DFT results

PBEsol gives Rb2LiRhBr6 (P-3m1) a bulk modulus K of 12 GPa.

PET-OMAD-S (machine-learned potential) gives trigonal V2TaSiC4 (P3m1) a bulk modulus K of 207 GPa.

PET-OMAD-S (machine-learned potential) gives rhombohedral Ga2AgLa (R-3m) a bulk modulus K of 66 GPa.

PBEsol predicts that orthorhombic PdAu2SrGe (Imm2) has a bulk modulus K of 92 GPa.

HSE06 gives tetragonal Ga2CuTi (P4/mmm) a bulk modulus K of 125 GPa.

PET-MAD-S 1.6 (machine-learned potential) gives trigonal SiGe4C (P3m1) a bulk modulus K of 87 GPa.

HSE12s gives tetragonal Ru2GaV (P4/mmm) a bulk modulus K of 276 GPa.

PBEsol gives orthorhombic Bi2TeO6 (Ccce) a bulk modulus K of 115 GPa.